SnPtTe4 [P-3m1, #164] was studied in r²SCAN+rVV10 (remark: without LO-TO splitting), where its highest zone-center phonon frequency equals 178 cm⁻¹.
RuNiAl3 [I4mm] (at 5 GPa) was studied in GGA-PBE, where its volume equals 13.0 Å³ per atom.
Within GGA-PBE, Ga2Al5As7 [C2, #5] (C2 ordered phase, 48% dissimilar pairs) is found to have a computed smallest direct gap of 1.670 eV.
Within GGA-PBE, a free-standing 2D crystal of TiPO3 is found to have a density of states at the Fermi level of 0.321 states/eV per atom, a spin polarisation near the Fermi level of -67.75 % and a largest spin moment on one atom of 0.599 μB.
IrCoAl4 [Cmmm, #65] (uniaxially strained by -1.5% along [100]) was studied in MACE-MPA-0 (machine-learned potential), where its volume equals 15.9 Å³ per atom.
Within DFT-LDA, AgCu2Sn [F-43m, #216] is found to have a volume of 15.2 Å³ per atom.
Within GGA-PBE, ordered CdSe0.5Te0.5 [P-4m2, #115] is found to have a computed smallest direct gap of 0.398 eV.
SrPbHf2Se6 [Amm2, #38] was studied in GGA-PBEsol, where its volume equals 26.4 Å³ per atom.
Within GGA-PBEsol, InTe3 [R3m] is found to have a volume of 29.3 Å³ per atom.
ordered Sn1.5Si1.5N4 [Pm, #6] (ε_biax = -1.2% in the (010) plane) was studied in PET-OMat-S (machine-learned potential), where its energy relative to the unstrained cell equals 3.434 meV/atom and its mean in-plane stress, positive in tension equals -3.622 GPa.
Within GGA-PBE, Hf3Fe5B2 [P4/mbm, #127] is found to have a largest spin moment on one atom of 0.360 μB.
Within DFT-LDA, ordered GeS0.5Se0.5 [P21/m, #11] (+3.6% equibiaxial strain in (001), other strain components zero) is found to have a hole mass (harmonic mean over directions) of 0.516 m_e, an energy relative to the unstrained cell of 18.10 meV/atom and a mean in-plane stress, positive in tension of 3.540 GPa.
Co3NiSi8 [Cmmm, #65] (under an applied pressure of 15 GPa) was studied in GGA-PBEsol, where its lattice constant a equals 7.347 Å, its lattice constant b equals 10.42 Å, its lattice constant c equals 3.682 Å, its density equals 5.423 g/cm³, its mean distance to the nearest neighbour equals 2.244 Å and its shortest distance from Ni to its first shell of neighbours equals 2.268 Å.
Within PW91, Li3TlTe3 [Pm-3m, #221] is found to have a computed band gap of 0.00 eV.
Within GGA-PBE, ScNbNi2 [Pm, #6] (uniaxially strained by +3% along [001]) is found to have a volume of 15.5 Å³ per atom.
Within SCAN, HfSn3O8 [Cmmm, #65] (under an applied pressure of 4.5 GPa) is found to have a hole mass (harmonic mean over directions) of 0.974 m_e.
CuAsSe2 [P-4m2, #115] was studied in GGA-PBEsol, where its density equals 5.511 g/cm³, its mean distance to the nearest neighbour equals 2.459 Å, its lattice constant a equals 4.395 Å, its lattice constant c equals 4.625 Å and its shortest distance from Cu to another atom equals 2.433 Å.
Within GGA-PBE, Mn2PtNi9 [P4/mmm] is found to have a density of 9.864 g/cm³, a mean distance to the nearest neighbour of 2.527 Å, a lattice constant a of 3.601 Å, a lattice constant c of 10.81 Å and a mean distance from the Mn site to its 12 nearest neighbours of 2.534 Å.
Within SevenNet-0 (machine-learned potential), CrNi4 [I4/m, #87] is found to have a formation energy of -0.07 eV per atom.
ordered Al0.6In0.4N [R-3m, #166] (in the Sc3In2N5 lattice) was studied in GGA-PBE, where its computed band gap equals 0.66 eV.
Within rev-vdW-DF2, AlB2-type ZrB2 [P6/mmm, #191] is found to have a density of states within about 0.2 eV of the Fermi level of 0.105 states/eV per atom.
Within MACE-MPA-0 (machine-learned potential), LaVO3 [R-3c, #167] (under +3% shear between [11-20] and [1-100]) (remark: doubtful: the cells may differ in a second way, such as a distortion that only some of them made, so their differences needn't come from the stated change) is found to have an energy relative to the unstrained cell of -0.557 meV/atom and a shear stress of 1.530 GPa.
ordered W0.5Mo0.5Se2 [P-6m2, #187] (ε_biax = +0.5% in the (0001) plane) was studied in GFN1-xTB (tight binding), where its volume equals 19.5 Å³ per atom.
Within r²SCAN, ε-FeSi [P213] (+2% biaxial strain in the (111) plane) is found to have an energy relative to the unstrained cell of 13.54 meV/atom and a mean in-plane stress, positive in tension of 9.918 GPa.